Computed values

According to PBEsol ΔSCF on HSE06 geometries, a Zn atom (bonded to 3 O at 1.98 to 2.23 Å and 1 Ga at 2.56 Å; 1.5 Å from the defect's centre; 6.5 Å into the amorphous InGa3Zn2O8 from the interface) at an O vacancy (charge 0; 6.5 Å into the amorphous InGa3Zn2O8 from the interface) in a stack of a-Al$_{2}$O$_{3}$ on a-InGa$_{3}$Zn$_{2}$O$_{8}$ (remark: atoms' shifts narrowly missed their lab check; one small model of the interface) has a Zn 2p XPS peak shift toward higher binding energy from the average position inside the amorphous InGa$_{3}$Zn$_{2}$O$_{8}$ before the defect is introduced of 0.13 eV, an initial-state Zn 2p CLS vs. the mean line of the defect-free a-InGa$_{3}$Zn$_{2}$O$_{8}$ interior of 0.72 eV and a final-state contribution to the Zn 2p core-level shift relative to the mean line inside defect-free amorphous InGa$_{3}$Zn$_{2}$O$_{8}$ of -0.59 eV.